Computed values

Q: What does r²SCAN give for BAs (F-43m) with Cd on 1.56% of the B sites (5.7×10²⁰ cm⁻³) (periodic array of neutral dopants, at the undoped r2SCAN lattice, site symmetry -43m) (remark: not checked against measurements)?
A: The mean bond distance between the cadmium atom and its first neighbours is 2.387 Å, the distance of Cd from the ideal lattice position is 0.00 Å and the average nearest-neighbor distance of the replaced atom in the undoped crystal is 2.072 Å.